1. Ga<sub>6</sub>AsSb<sub>5</sub> [#146], Si dopant on a Ga site (site 4 of 4), sublattice concentration 1/12: r²SCAN substitution energy 1.50 eV
2. BaCa<sub>2</sub>MgSi<sub>2</sub>O<sub>8</sub> [#147], Ag dopant on a Ca site, sublattice concentration 1/6: SOGGA substitution energy 7.55 eV
3. Ni6SiS2 [I4mm], Ga substituting for Si, 1 in 4: HSE (remark: doubtful: the cells may differ in a second way, such as a distortion that only some of them made, so their differences needn't come from the stated change) substitution energy 0.20 eV
4. ordered Ba<sub>0.5</sub>Sr<sub>0.5</sub>Ge [#26], La dopant on a Ba site, sublattice concentration 1/8: r²SCAN substitution energy -0.22 eV
5. Sc<sub>2</sub>HfP<sub>2</sub> [#127], Te dopant on a P site, sublattice concentration 1/16: AM05 (remark: doubtful: it includes the strain energy of another functional's geometry) substitution energy 1.62 eV
6. tetragonal Rb₂HgSnTe₄ [#121], strontium-for-rubidium substitution (Sr_Rb), 1-in-8 replacement: r²SCAN (remark: doubtful: it includes the strain energy of another functional's geometry) substitution energy -0.70 eV
7. Ta2AlC MAX phase [P63/mmc], Ni substituting for Al, 1 in 8: r²SCAN substitution energy 1.20 eV
8. ordered Ge<sub>1.5</sub>Si<sub>1.5</sub>N<sub>4</sub> [#146], Bi dopant on a Ge site, sublattice concentration 1/6: N12 (remark: doubtful: it includes the strain energy of another functional's geometry) substitution energy 4.82 eV
9. GaAl3N4 [P-4m2], Zn substituting for Al (site 2 of 2), 1 in 24: r²SCAN+D3(BJ) (remark: doubtful: it includes the strain energy of another functional's geometry) substitution energy 4.83 eV
10. HfZr<sub>2</sub>TaSe<sub>8</sub> [#10], S dopant on a Se site (site 3 of 4), sublattice concentration 1/16: r²SCAN (remark: doubtful: it includes the strain energy of another functional's geometry) substitution energy -0.33 eV
11. VFe<sub>4</sub>AlSi<sub>2</sub> [#166], Ta dopant on a vanadium site, sublattice concentration 1/4: MS-PBEl (remark: doubtful: it includes the strain energy of another functional's geometry) substitution energy 0.65 eV
12. La<sub>2</sub>Pd<sub>4</sub>BiSb<sub>3</sub> [#115], Cu dopant on a Pd site (site 2 of 3), sublattice concentration 1/16: MACE-MPA-0 (machine-learned potential) substitution energy 0.85 eV